Task: estimate the r2SCAN+rVV10 result for the (01-12) face of silver subfluoride (Ag2F) (P-3m1, no. 164).
Answer: work function Φ 5.0 eV